Compound	Space group	System	Theory	Average nearest-neighbor distance ⟨dNN⟩ [Å]	Film thickness (nucleus to nucleus) [Å]	Shortest interatomic contact [Å]
Sr2PdGa3	P-6m2	(11-20) surface, 4.3 Å film	r²SCAN	2.632	2.836	2.369